Calculated properties

## Ba3RhMn2O9 in R3m, no. 160
PET-OMat-S (machine-learned potential) results
shear modulus (VRH average): 46.57 GPa
Young's modulus (Voigt–Reuss–Hill average): 119.2 GPa
elastic stiffness constant C11: 175.8 GPa
elastic stiffness constant C12: 55.32 GPa
elastic stiffness constant C13: 40.07 GPa
elastic stiffness constant C33: 189.8 GPa

## Al2AsSbO8 in P222, no. 16
SevenNet-0+D3(BJ) (machine-learned potential) results
formation enthalpy: -1.66 eV/atom